α-cristobalite SiO$_2$(101) surface with a single-silanol density of 4.9 nm⁻², reaction O-TaCl4* + Si2H6 → O-TaHCl3* + SiH2(SiH3)Cl (ligand swap with a co-reactant; following O-H* + TaCl5 → O-TaCl4* + HCl; the grafted Ta is bonded to one O and one OH of the surface), 1.63 nm² cell
functional: transition-state theory on ωB97M-V//r²SCAN+rVV10
remark: not checked against measurements
log10 of the rate of crossing the barrier in s⁻¹ (from the gas at 1 Torr, per free site, 100 °C): -7.3
log10 of the rate of crossing the barrier in s⁻¹ (from the gas at 1 Torr, per free site, 200 °C): -5.4
log10 of the rate of crossing the barrier in s⁻¹ (from the gas at 1 Torr, per free site, 300 °C): -4.1
log10 of the rate of crossing the barrier in s⁻¹ (from the gas at 1 Torr, per free site, 400 °C): -3.2
log10 of the rate constant of crossing the barrier in s⁻¹ (from the adsorbed state, 100 °C): -3.2
log10 of the rate constant of crossing the barrier in s⁻¹ (from the adsorbed state, 200 °C): 0.0

(100) facet of δ-ZnCl$_2$, reaction Zn* + 2 Cl* + 2 CO(g) → Zn vacancy + ZnCl2(CO)2(g) at a top Zn atom (originally bonded to 4 Cl), 1.82 nm² cell
functional: HSE06-D3(BJ)//r²SCAN+rVV10
remark: not checked against measurements
overall reaction energy per atom removed: 2.23 eV

diamond cubic Si in Fd$\bar{3}$m, no. 227, C-vacancy complex ($\mathrm{C_{Si}}$–$\mathrm{V_{Si}}$), in the lowest form on its migration path
functional: HSE06
remark: a rival form or path lies close; the same calculation in r2SCAN missed its lab check
lowest principal value of the elastic dipole (positive if it expands the crystal) (charge 0): -33.1 eV
middle principal value of the elastic dipole (positive if it expands the crystal) (charge 0): -16.7 eV
highest principal value of the elastic dipole (positive if it expands the crystal) (charge 0): -4.6 eV

low-density amorphous InGaZnO$_4$ (5.24 g/cm³), In atom (bonded to 5 O at 2.06 to 2.29 Å), defect-free, quenched sample 6
functional: r2SCAN
remark: such values missed their lab check, which had only other elements; a learned potential made the glass; the sign means little, as η is near 1
quadrupole coupling C_Q of ¹¹⁵In: -169 MHz
field-gradient asymmetry η: 0.99

pristine ruthenium (0001) substrate, C atom (bonded to H, N and C, and to Ru of the surface; one of 2 alike) of intact adsorbed imidazole, coverage 0.99 per nm²
functional: PBEsol ΔSCF on r²SCAN+rVV10 geometries
remark: its lab check passed, but had no case like this
core-level C 1s binding energy (from the Fermi level, calibrated to one measured line): 285.02 eV

aqueous equilibrium [Sn(H2O)6]⁴⁺ + F⁻ ⇌ [SnF(H2O)5]³⁺ + H2O
functional: ωB97M-V/SMD//B3LYP-D4 with no outer waters
remark: this method missed its lab check; the method's mean absolute error on like measurements is 8.1 log units
log10 of the binding constant at 25 °C: 32.4
standard Gibbs energy of reaction at 25 °C: -185.0 kJ/mol

a-HfO$_2$ with a surface OH coverage of 6.7 per nm², reaction O-H* + HfCp2Me2 → O-Hf(C5H5)2Me* + CH4 (HfCp2Me2 = bis(cyclopentadienyl)dimethylhafnium) at a full inhibitor layer of acetylacetone (enol) (bound by Hacac + OH* → C5H7O2* + H2O; 3.3 per nm²), less one molecule per cell,, 1.19 nm² cell
functional: r²SCAN+rVV10
remark: not checked against measurements; one patch of a glass that a learned potential made; the separated products may be too high
reaction energy (from the separated reactants to the separated products): -0.25 eV

gaseous GeCl3(NEt2), name: trichloro(diethylamino)germane
functional: binary-encounter-Bethe (BEB) theory on Hartree-Fock orbitals with an ωB97M-V threshold
remark: not checked against measurements
peak total electron-impact ionization cross section: 23.8 Å²
electron energy at the peak of the ionization cross section: 74 eV

gas-phase electron-impact dissociative ionization e + Ni(PF$_3$)$_2$ → Ni(PF$_3$)⁺ + PF$_3$ + 2e
functional: B2GP-PLYP-D3(BJ)//ωB97X-D3(BJ)
remark: not checked against measurements
thermochemical threshold energy at 0 K: 10.18 eV

pristine tungsten (110) substrate, surface W atom (bonded to 10 W, and to F of the adsorbate; level with the adsorbate-free surface's top heavy atom) beside intact adsorbed hexafluoroacetylacetone (enol), coverage 0.88 per nm²
functional: r²SCAN+rVV10
shortest bond length W-W: 2.68 Å
longest bond length W-W: 3.19 Å
bond length W-F (to the adsorbate): 2.52 Å

B$_2$H$_6$ on bare C54-phase TiSi$_2$(001), coverage 0.64 per nm², intact
functional: rev-vdW-DF2
remark: not checked against measurements; the thin slab distorts; the surface is metastable, as it has a lower form; at best metastable, as a reacted form is lower in r2SCAN+rVV10
adsorption energy (negative if bound): -0.66 eV

N on the O sublattice at the 180° domain boundary on (110) in polar orthorhombic Hf$_{0.5}$Zr$_{0.5}$O$_2$ (Pca2_1, No. 29), with the tetragonal pattern reversed and the polar layers in register, cations ordered in planes that alternate along c, charge -1, defect at (0.25, 0.75, 0.25) of the non-polar parent's cell, 3-fold O site, one defect per 74 Å² of wall, wall moving with oxygen crossing the cation plane
functional: PBEsol on r²SCAN+rVV10 geometries
remark: not checked against measurements; depends on the cell's width; uncorrected for its images' field, which can attract the wall
barrier for the wall to step through the defect (easier direction): 0.233 eV
barrier for the wall to step through the defect (harder direction): 0.326 eV
highest overall climb for the wall to pass the defect (easier direction): 0.346 eV
highest overall climb for the wall to pass the defect (harder direction): 0.346 eV

pair of neutral Mo and Hf atoms in vacuum, lowest electronic state found, spin-unrestricted
functional: scalar-relativistic r²SCAN
expectation value of S² (1.4 Å apart): 0.00
expectation value of S² (1.5 Å apart): 0.00
expectation value of S² (1.6 Å apart): 2.00
expectation value of S² (1.8 Å apart): 2.01
expectation value of S² (2 Å apart): 2.09
expectation value of S² (2.2 Å apart): 2.34

non-crystalline In$_2$O$_3$, In atom (with a share of the trapped electrons; neighbours O at 2.10, 2.17, 2.25, 2.28 and 2.37 Å; nearest metal In at 2.94 Å; 5.31 Å from the defect) at interstitial H (charge -1; as a hydroxyl; nearest metals In at 2.5 Å, In at 2.5 Å, In at 2.6 Å, In at 2.8 Å and In at 2.8 Å)
functional: HSE06 ΔSCF on r²SCAN geometries
remark: not checked against measurements; a learned potential made the glass; it may ionize in a larger cell; metals trap two of the electrons, and in HSE06 such forms are almost never as stable as charge +1; includes a lasting rearrangement of the glass; without the cell's charged background, about 0.2 eV higher per unit of positive charge
core-level In 3d binding-energy shift (relative to its element's mean in the defect-free film): -0.69 eV

an O vacancy in a stack of monoclinic HfO2(010) between TiN(001) electrodes, 9.5 Å from the electrode's outer plane at interface 1, in the monoclinic HfO2, at a site bonded to 4 Hf, 9.4×10¹³ per cm²
functional: LAK
remark: one site in one model
charge state at the electrode's Fermi level: 0.00 e
number of Bader electrons that the electrode gains from the defect: -0.01

H_i in amorphous Ga$_2$O$_3$, charge +1, as a hydroxyl whose O is bonded to Ga at 1.87 Å, Ga at 1.91 Å, with the next O 1.73 Å from H
functional: r2SCAN
remark: a learned potential made the glass; this method's wavenumbers just missed their lab check
harmonic O-H stretch wavenumber: 3482 cm-1
O-H bond length: 0.975 Å
Bader charge of H: 0.63 e

SiO$_2$/4H-SiC (polar faces), Si atom (bonded to 4 C at 1.70 to 1.90 Å; bonded to the added C; 4.0 Å into the 4H-SiC from the interface at the C face (000-1) of 4H-SiC) at interstitial C (charge -2; 5.9 Å into the 4H-SiC from the interface at the C face (000-1) of 4H-SiC) in a stack
functional: HSE06 ΔSCF
remark: atoms' shifts narrowly missed their lab check; one small model of the interface; includes a wider rearrangement of the stack; atoms move off their sites; the frozen core made Si's shifts 12% too large in test molecules
core-level Si 2p binding-energy shift (relative to the same atom without the defect): -2.01 eV

wurtzite ZnO containing 33.3 at.% magnesium relative to total cations, (0001) film at -2% biaxial strain, one quasi-random Zn32Mg16O48 cell, single domain
functional: LDA
remark: not checked against measurements
elastic constant C11: 219 GPa
elastic constant C12: 137 GPa
elastic constant C13: 121 GPa
elastic constant C33: 254 GPa
elastic constant C44: 36 GPa

a parallel bilayer of WS2 in AbA BcB stacking, at -2% biaxial strain, sites lettered from the bottom, anions in capitals
functional: rev-vdW-DF2 with spin-orbit coupling
remark: not checked against measurements
valence band maximum relative to the vacuum above (at K): -5.657 eV
share of the valence band maximum on layer 1 from the bottom: 1 %
share of the valence band maximum on layer 2 from the bottom: 99 %
conduction band minimum relative to the vacuum above (at 0.53 of the way from Γ to K): -4.334 eV
share of the conduction band minimum on layer 1 from the bottom: 59 %
share of the conduction band minimum on layer 2 from the bottom: 41 %

removal of one chlorine atom from an isolated TiCl$_2$I molecule to leave TiClI
functional: ωB97M-V//ωB97X-D3(BJ)
remark: not checked against measurements
bond dissociation energy at 0 K: 4.30 eV

single Ga interstitial in amorphous SiOₓ, x = 1.5, mean over cells' lowest sites
functional: HSE06 on r²SCAN geometries
remark: not checked against measurements; the glass is a bond-switching model; a charge between them is left out, as it didn't stay on the guest; inside a band
transition level above valence band (+3/+1): -0.51 eV

4H-SiC (P63mc) with Ge on 1.56% of the Si sites (7.6×10²⁰ cm⁻³), periodic array of neutral dopants, site beside 4 C (hexagonal), at the undoped r2SCAN lattice, site symmetry 3m, no spin-orbit coupling
functional: TASK on r²SCAN geometries
remark: not checked against measurements; another form is close in energy, and other methods may prefer it
dopant scattering potential for electrons (rms matrix element times cell volume, between states 1.18 Å⁻¹ apart and 0.00 eV from the band edge): 5 eV Å³

amorphous In-Zn-O with In:Zn = 1:2, In atom (neighbours O at 2.05, 2.11, 2.15, 2.17 and 2.21 Å; nearest metal Zn at 2.99 Å; 2.37 Å from the defect) at an O vacancy (charge +2; the missing O was bonded to 3 In and 2 Zn; nearest metals Zn at 2.2 Å, In at 2.4 Å, In at 2.4 Å, Zn at 2.4 Å and In at 2.6 Å)
functional: r2SCAN
remark: such values missed their lab check, which had only other elements; a learned potential made the glass; the sign means little, as η is near 1
quadrupole coupling C_Q of ¹¹⁵In: 229 MHz
field-gradient asymmetry η: 0.98

the aqueous reaction H3PO4 + [BF2(OH)(OSiH3)]⁻ → [P(O)(OH)2(OBF2(OH))]⁻ + SiH3(OH), undissociated molecules at 1 mol/L in pure water, no explicit solvent
functional: ωB97M-V/C-PCM//B3LYP-D4
remark: checked against only a few measurements
Gibbs energy of reaction at 25 °C: -26.8 kJ/mol